Si36N22C28H54 model of a-SiCN:H at 39 at% H, reaction Si-CH3 + NH3 → Si-NH2 + CH4 of one molecule with one Si-CH3 bond, at one 1.85 Å bond picked for a low product, with the attacked Si bonded to 2 N and 2 C, and the leaving C to 3 H and 1 Si at angles of 108°, 110° and 114° to the bond, with the molecule beside it, before it reacts / r²SCAN+rVV10 (remark: the glass is a bond-switching model) / Bader charge of the attacked Si 2.96 e / Bader charge of the leaving C -0.72 e / Bader charge of the molecule's N -1.19 e / Bader charge of the transferred H 0.40 e